* BaSi2 (barium disilicide) (space group P6/mmm, #191), +1% uniaxial strain along [11-20], other dimensions held: DFT-PBEsol minimum optical phonon frequency ω_min at the Γ point (imaginary modes negative) -73.07 cm-1
* AlInWO6 (space group P312), +2% biaxial strain in the (10-10) plane, other dimensions held: DFT-r2SCAN mean NN distance 1.968 angstrom, d_min(O–first shell) 1.939 angstrom, first-shell O bond distance (max.) 2.177 angstrom